First-principles data

NbWS2Se2, sheet, +1.5% biaxial strain in its plane | PBEsol | mean NN distance 2.471 Å | thickness excluding van der Waals radii 3.330 Å | shortest Se nearest-neighbour distance 2.547 Å | longest Se–neighbour distance in the first coordination sphere 2.574 Å
ordered Ge1.5Si1.5N4 in Pm, no. 6, -2.25% [010] uniaxial strain, lateral dimensions fixed | PBEsol | mean NN distance 1.750 Å | shortest Si nearest-neighbour distance 1.718 Å | longest Si–neighbour distance in the first coordination sphere 1.752 Å